{"compound": "reaction RuCl* → Ru* + Cl* on Al-terminated RuAl(100) precovered with 5.6 CH3 per nm²", "system": "1.07 nm² surface supercell", "method": "rev-vdW-DF2", "length of the breaking Ru-Cl bond in the transition state [Å]": 3.11, "abs(ν_imag) at the TS, rigid slab [cm⁻¹]": 46, "Q_ads^TS (Bader, net) [e]": -1.77, "ZPE correction to Ea,fwd [eV]": -0.01}